DFT-r2SCAN run on YPt4Zn2Al (space group R-3m) finished: bare Drude plasma energy = 5.43 eV, lowest bare plasma energy over all polarisations = 4.75 eV, lowest plasmon energy ħω_pl = 13.29 eV, negative of the ratio of the real to the imaginary part of the permittivity at 633 nm = 0.59, percentage of solar radiation absorbed by an opaque slab = 32 %, light transmittance τv of a 10 nm layer = 27 %
r²SCAN + spin-orbit coupling run on In6PoO12 (space group R-3) finished: valence-band spin splitting = 0.00 meV, VB spin-splitting coefficient α = 0.00 eV Å, conduction band spin-splitting energy = 0.00 meV, linear spin-splitting coefficient of the conduction band = 0.00 eV Å
DFT-r2SCAN run on La4CuGe8 (space group Pmm2) finished: average volume per atom = 23.5 Å³ per atom
DFT-r2SCAN run on VW2Mo (space group F-43m) finished: ε′(633 nm) = -1.5, absorptive part ε2 of the complex permittivity for 633 nm light = 26